DFT results

MnSnS4 (P2/m), sheet, 2 layers
functional: r2SCAN+rVV10
valence band maximum below the vacuum level: 6.44 eV

CdMgTe2 (Cm)
functional: PBEsol
directionally averaged hole effective mass (harmonic mean): 0.281 mₑ
modulus of rigidity (Hill average): 12.73 GPa
Hill Young's modulus EH: 34.41 GPa
ν_VRH: 0.352
speed of sound (longitudinal, polycrystalline): 3.404 km/s
polycrystalline transverse sound velocity: 1.626 km/s

Zn2CuPd6 (Fmmm)
functional: HSEsol
density of states within about 0.2 eV of the Fermi energy: 0.264 states/eV per atom

W3MoCrN5 (P3m1), Sn substituting for Mo, 1 in 4
functional: PBEsol
energy of substitution: 3.51 eV

CrTi5(100) surface (Cmmm), 8.9 Å thick
functional: r²SCAN
electron work function: 4.10 eV

Sn2InPd2Au, (10-10) surface slab, roughly 12 angstroms thick, using the ordered phase's crystallographic axes
functional: vdW-DF2
electron work function: 4.62 eV

Zr2Hf5N7 (I4/mmm)
functional: v2-sregTM
density of states within about 0.4 eV of the Fermi energy: 0.308 states/eV per atom

GaNb6Ti (Amm2), tungsten substituting for titanium (W_Ti), substituted fraction x = 1/4
functional: PBEsol
density of states within about 0.4 eV of the Fermi energy: 0.987 states/eV per atom

Pd7Te (Fm-3m)
functional: HSE06
incompressibility: 165 GPa

KICl2(001) surface (C2/c), 4.3 Å thick
functional: HSE06
calculated Eg^dir: 3.944 eV

Mn3Cs2Te4 (Ibam), neutral missing manganese atom (V_Mn) (site 2 of 2), 36-atom cell, μi = μi(pure element)
functional: PET-OMat-S (machine-learned potential)
remark: not the ground state
formation energy: 0.39 eV

CsAgCdTe2 (I-4m2)
functional: HSE06
calculated largest energy gap near the Fermi level: 1.783 eV
calculated energy separation between the highest filled and lowest empty states: 1.783 eV

V2MnBaK2O8 (P-3m1), neutral manganese on the vanadium site (Mn_V), 28-atom simulation cell
functional: r2SCAN+rVV10
calculated largest energy gap near the Fermi level: 1.644 eV
calculated energy separation between the highest filled and lowest empty states: 1.644 eV

Tl2CuCl2Br2 (I4/mmm)
functional: PBEsol+DMFT
largest screened d-shell local moment in the paramagnetic phase: 0.014 μ_B
largest instantaneous d-shell magnetic moment: 0.209 μ_B
quasiparticle mass enhancement: 1.000

WVGe4(110) surface (P4/mmm), 6.9 Å thick
functional: HSE06
magnetic moment: 0.45 Bohr magnetons per atom

SnInYBr6(11-20) surface (P312), 14.8 Å thick
functional: LDA
valence band maximum below the vacuum level: 6.08 eV